{"formula": "an extra La atom in amorphous Ta2N", "case": "relaxed from the largest voids, mean over sites", "xc": "RPBE on r2SCAN geometries", "remark": "not checked against measurements; a learned potential made the glass; the glass settled further at some sites", "solution energy with respect to elemental bulk La [eV]": 1.01}
{"formula": "adsorbate reaction H2* + Cl* ⟶ HCl* + H* on the (111) surface of iridium", "xc": "r2SCAN+rVV10//rev-vdW-DF2", "remark": "not checked against measurements", "ΔE_rxn (species adsorbed separately) [eV]": 0.17}
{"formula": "α-Al2O3", "sg": "R-3c", "case": "Fe on Al's site, charge -2, spin 3/2, about C3 symmetry, nucleus: O with 3 Al at 1.78 to 1.89 Å and 1 Fe at 2.29 Å, 2.29 Å from the atom with the most spin, mean of 3 alike", "xc": "r2SCAN on HSE06 geometries", "remark": "in a test radical the isotropic part was over 25% off the all-electron value", "isotropic ¹⁷O hyperfine constant A_iso [MHz]": -13.1, "¹⁷O axial hyperfine parameter b with A∥ = a + 2b [MHz]": -1.90}
{"formula": "α-quartz SiO2", "sg": "P3221", "case": "Nb on Si's site, in its lowest form at each charge", "xc": "DD-r2SCAN", "remark": "the supercell may bias an open shell's anisotropy; not checked against measurements", "lowest eigenvalue of the elastic dipole tensor in charge state 0 (positive for lattice expansion) [eV]": 0.5, "second-largest principal component of the elastic dipole tensor for charge state 0 (positive if the defect expands the lattice) [eV]": 3.0, "largest principal value of the elastic dipole tensor in charge state 0 (positive for lattice expansion) [eV]": 8.2}
{"formula": "B diffusion along the Σ11 (113)[1-10] symmetric tilt grain boundary in fcc Rh", "xc": "RPBE", "remark": "the same calculation in r2SCAN missed its lab check", "segregation energy relative to the most stable site in bulk Rh (negative = favourable) [eV]": -0.75}
{"formula": "the reaction Ru(tmm)(CO)3(g) + CH3OH(g) → Ru(s) + CH3C(CH2)CH3(g) + HCHO(g) + 3 CO(g)", "case": "tmm: trimethylenemethane", "xc": "rev-vdW-DF2", "remark": "this method missed its lab check, putting depositions too far uphill", "ΔE_rxn (electronic) [eV]": 2.44, "reaction Gibbs energy at 200 °C with all gaseous species at partial pressures of 1 bar [eV]": 0.02, "reaction Gibbs energy at 300 °C with all gaseous species at partial pressures of 1 bar [eV]": -0.43, "reaction Gibbs energy at 400 °C with all gaseous species at partial pressures of 1 bar [eV]": -0.87}
{"formula": "the reaction SiF2I2* → SiF2I* + I* on Si-terminated MnP-type RhSi(011) (axes b < a < c)", "xc": "rev-vdW-DF2", "remark": "this method missed its lab check", "reaction barrier measured from the adsorbed reactant [eV]": 0.12, "transition-state energy relative to the gas-phase reactant [eV]": -0.58}
{"formula": "polar orthorhombic (Pca21) Hf0.5Zr0.5O2 with Pb on 3.12% of the cation sites and compensating vacancies on 1.56% of the O sites", "case": "zero external stress, one special quasi-random Zr16Hf15PbO63 cell, domain-wall-free switching with interchange of the spacer and polar layers", "xc": "r2SCAN+rVV10", "remark": "this method missed its lab check; another path to the same state is lower; real films switch at far lower fields", "intrinsic coercive field for forward switching, from the steepest slope of the energy path [MV/cm]": 15.7, "E_c,int from the path's maximum slope, backward direction [MV/cm]": 13.4}
{"formula": "amorphous HfO2 with 6.7 F per nm²", "case": "reaction Hf* + 4 F* + 3 CH3OH(g) → Hf vacancy + HfF(OCH3)3(g) + 3 HF(g) at a top Hf atom (originally bonded to 5 F and 1 O), 1.19 nm² cell", "xc": "RPBE//r2SCAN+rVV10", "remark": "r2SCAN+rVV10 missed its lab check on which materials etch; one patch of a glass that a learned potential made; the surface is metastable, as it has a lower form", "overall reaction energy, normalised to the number of atoms removed [eV]": 3.00}
{"formula": "amorphous InGaZnO4", "case": "Ga atom (bonded to 4 O at 1.82 to 1.87 Å) (the higher in coupling of 2 such), defect-free, quenched sample 7", "xc": "DFT-r2SCAN", "remark": "such values missed their lab check; a learned potential made the glass; the sign means little, as η is near 1", "NQCC C_Q for Ga-71 [MHz]": 15.4, "quadrupolar asymmetry": 0.97}
{"formula": "Cu", "sg": "Fm-3m", "case": "r2SCAN structure", "xc": "LAK + Boltzmann transport with a constant mean free path", "remark": "the same calculation in r2SCAN missed its lab check", "weak-field ordinary Hall coefficient at 295 K [×10⁻¹⁰ m³/C]": -0.350}
{"formula": "amorphous TiO2 with 4.1 OH/nm²", "case": "reaction O-H* + Hf(NMe2)4 → O-Hf(NMe2)3* + HNMe2 (Hf(NMe2)4 = tetrakis(dimethylamido)hafnium) at a full inhibitor layer of acetylacetone (enol) (bound by Hacac + OH* → C5H7O2* + H2O; 2.0 per nm²), supercell area 1.46 nm², p_gas = 10 Pa", "xc": "transition-state theory on HSE06-D3(BJ)//r2SCAN+rVV10", "remark": "not checked against measurements; one patch of a glass that a learned potential made; with estimated vibrations", "Arrhenius activation energy referenced to the adsorbed state at 250 °C [eV]": 0.77, "log10(k/s⁻¹) from the adsorbed state at 250 °C": 5.7, "log10 of the rate constant of the reverse reaction in s⁻¹ at 250 °C": -1.1, "log10 of the reaction probability per surface collision at 250 °C": -7.3}
{"formula": "clean Mo(110) surface", "case": "C atom (in CH3O; bonded to 3 H and O) of reacted MeOH (split into CH3O (on Mo) and H (on Mo)), 0.89 nm⁻² coverage", "xc": "r2SCAN+rVV10", "remark": "other products may be lower", "C–H bond length [Å]": 1.09, "C–O bond length [Å]": 1.44, "height relative to the topmost heavy atom of the surface before adsorption [Å]": 2.9}
{"formula": "tetragonal (P42/nmc) HfO2 with Ce on 6.25% of the cation sites, the dopants occupying adjacent cation planes in turn, normal to the b axis of the polar phase", "case": "no external stress, supercell composition Hf30Ce2O64", "xc": "r2SCAN+rVV10", "calculated density [g cm⁻³]": 10.346, "effective IR-active phonon frequency [cm-1]": 149}
{"formula": "gaseous InH2Br⁺", "case": "doublet, cation of: bromodihydridoindium", "xc": "ωB97X-D3(BJ)", "Hirshfeld charge of the indium atom [e]": 0.77, "per-atom H Hirshfeld charge [e]": -0.04, "Hirshfeld charge of the bromine atom [e]": 0.32, "unpaired spin population on indium from Hirshfeld analysis": 0.02, "unpaired spin population on each hydrogen from Hirshfeld analysis": 0.01, "unpaired spin population on bromine from Hirshfeld analysis": 0.97}
{"formula": "La4C2Cl5", "sg": "Immm, orthorhombic", "case": "r2SCAN-optimized geometry with lattice parameters a < b < c", "xc": "DFT-PBEsol", "remark": "without dispersion, so weakly bound layers or chains may lie too far apart", "Fermi velocity averaged over the Fermi surface [×10⁵ m/s]": 4.16}
{"formula": "NH adlayer on the Al/Co-terminated CoAl(110) surface", "case": "periodic surface cell of 0.91 square nanometres", "xc": "rev-vdW-DF2", "remark": "the surface itself rearranges; may be far too high, as forms that rebuild the surface were set aside", "φ (coverage 15.4 nm⁻²) [eV]": 2.87, "average QTAIM (Bader) charge per adsorbate at 15.4 nm⁻² [e]": -1.15}
{"formula": "one Re atom on free-standing pristine monolayer 1H-MoSe2", "xc": "HSE06+rVV10 on r2SCAN+rVV10 geometries", "remark": "the same calculation in r2SCAN+rVV10 missed its lab check; a second code binds it more weakly", "E_b at the lowest-energy site, relative to the free atom (positive = bound) [eV]": 2.75, "E_TS (through-sheet penetration, free atom = 0) [eV]": -0.97}
{"formula": "zinc-blende InSb", "sg": "F-43m", "case": "Zn on In's site", "xc": "DFT-HSE06", "r_min(Zn–Sb), charge state q = -1 [Å]": 2.67, "displacement of Zn from the lattice site in charge state -1 [Å]": 0.04}
{"formula": "NiAl", "sg": "Pm-3m", "case": "free-standing 1.07 nm thick (111) film, 13 atomic layers, both faces Al-terminated, with 7.1 Cl atoms/nm² adsorbed in an ordered layer on the top face, 300 K, current along [1-21]", "xc": "DFT-r2SCAN", "remark": "not checked against measurements", "ballistic conductance normalised to width [G₀/nm]": 9.29, "area-normalized ballistic conductance [×10¹⁵ S/m²]": 0.670, "ratio of ballistic conductance per cross-sectional area to that of the bulk": 0.640, "conductivity ratio σ/σ_bulk assuming equal, constant relaxation times": 0.505, "ballistic conductance ratio G/G_clean (same crystallographic direction)": 0.988}
{"formula": "diamond cubic Si", "case": "hydrogen at an interstitial site, charge state -1", "xc": "PBEsol (partly with r2SCAN force constants) + T-matrix", "remark": "not checked against measurements; from a small supercell, whose images affect the defect strongly", "phonon-scattering resonance frequency f_res [THz]": 2.9}
{"formula": "ReF5 → ReF4 + F (gas phase)", "xc": "ωB97M-V//ωB97X-D3(BJ)", "remark": "not checked against measurements", "bond dissociation energy (BDE) at 0 K [eV]": 4.05}
{"formula": "Si2H6 adsorbed on β-Si3N4(0001) with 6.0 F and 6.0 NH per nm²", "case": "coverage 0.67 per nm², intact", "xc": "r2SCAN+rVV10", "remark": "some Bader basins are ill defined", "q_ads (Bader, net) [e]": 0.04}
{"formula": "gaseous RuMe", "case": "name: methylruthenium", "xc": "CCSD(T)//ωB97X-D3(BJ)", "remark": "not checked against measurements", "vertical IE [eV]": 7.46, "vertical first electron affinity [eV]": 0.81, "adiabatic electron affinity (AEA) [eV]": 0.83, "vertical electron detachment energy of the anion [eV]": 0.82}
{"formula": "amorphous In-Ga-O with In:Ga = 1:1", "case": "O atom (bonded to 3 In and 1 Ga; 3.20 Å from the defect) at interstitial H (charge -1; as a hydroxyl; nearest metals In at 2.7 Å, In at 2.7 Å, Ga at 2.9 Å, In at 3.0 Å and In at 3.0 Å)", "xc": "DFT-r2SCAN", "remark": "such values missed their lab check; a learned potential made the glass; metals trap two of the electrons, and in HSE06 such forms are almost never as stable as charge +1", "nuclear quadrupole coupling constant C_Q of ¹⁷O [MHz]": 3.19, "quadrupolar asymmetry": 0.39}
{"formula": "gaseous InH3(NHMe2)⁺", "case": "doublet, in loosely held pieces, cation of: (dimethylamine)trihydridoindium", "xc": "ωB97X-D3(BJ)", "zero-point vibrational energy [eV]": 3.215}
{"formula": "GaP(110) (clean surface)", "case": "surface Ga atom (bonded to 3 P; 0.6 Å below the surface's top heavy atom; one of 6 alike)", "xc": "r2SCAN ΔSCF on r2SCAN+rVV10 geometries", "remark": "its calibration, in a metal, may not carry over", "gallium 2p3/2 ionisation energy referred to the vacuum level and calibrated against one measured line [eV]": 1122.35}
{"formula": "amorphous In-Ga-Zn oxide (In:Ga:Zn = 1:1:2)", "case": "In atom (bonded to 6 O at 2.07 to 2.38 Å), defect-free, quenched sample 6", "xc": "HSE06 on r2SCAN geometries", "remark": "such values missed their lab check, which had only other elements; a learned potential made the glass", "indium-115 quadrupolar coupling C_Q [MHz]": -281}
{"formula": "the reaction NO* → N* + O* on Al-terminated RuAl(100)", "xc": "rev-vdW-DF2", "TS N···O distance (bond cleavage) [Å]": 1.72, "abs(ν_imag) at the TS, rigid slab [cm-1]": 264, "Q_ads^TS (Bader, net) [e]": -2.53, "ZPE difference between transition state and initial state [eV]": -0.03}
{"formula": "the aqueous cleavage of the Si-Ge bond of Si(GeH3)(OH)2-GeH3 (a cluster model of SiGe) by HF2⁻", "case": "no further explicit waters, etchant at 1 mol/L, associative path", "xc": "PBE0-D3(BJ)/SMD//B3LYP-D4", "remark": "this method missed its lab check; the change with temperature is unreliable; with so few waters the separated reactants lie too high, so the etchant seems too reactive; ωB97M-V's barriers for Ge and SiGe are far above those from measured etch rates", "lg(k/s⁻¹) per bond from Eyring theory at 80 °C and c(etchant) = 1 mol/L": 5.7}
{"formula": "wurtzite ZnO", "sg": "P63mc", "case": "In on Zn's site, in its lowest form at each charge", "xc": "DFT-HSE06", "remark": "not checked against measurements", "minimum eigenvalue of the elastic dipole tensor P(q = +1), electron chemical potential at the VBM (positive for a defect that expands the host) [eV]": 6.4, "elastic dipole tensor, middle principal component, q = +1, E_F at VBM, positive if the defect expands the lattice [eV]": 8.4, "highest principal component of the elastic dipole tensor, P_max (charge state +1, Fermi level at the valence band maximum, positive for expansion of the host) [eV]": 8.4}
{"formula": "wurtzite Al0.75Sc0.25N with Gd on 8.33% of the cation sites", "case": "stress-free, one quasi-random Al32Sc12Gd4N48 cell, single domain", "xc": "DFT-r2SCAN", "remark": "the same calculation in r2SCAN+rVV10 missed its lab check", "piezoelectric strain coefficient d33 [pm/V]": 16.6, "piezoelectric strain coefficient d31 [pm/V]": -6.4, "piezoelectric strain coefficient d15 [pm/V]": -3.3, "d33,f of a substrate-clamped film along the c axis [pm/V]": 9.74}